DFT results

* wurtzite gallium nitride, Sb_Ga, charge +1, 1 unpaired electron: r²SCAN distance from Sb to N (the 3 nearest N) 2.09 Å, stretching force constant between Sb and N (the 3 nearest N) 10.7 eV/Å², distance from Sb to N (the 4th nearest N) 2.12 Å, stretching force constant between Sb and N (the 4th nearest N) 7.7 eV/Å²